Compound, Space group, Theory, Calculated VBM–CBM gap [eV]
Cs2SrTe2, Ibam, HSE, 2.74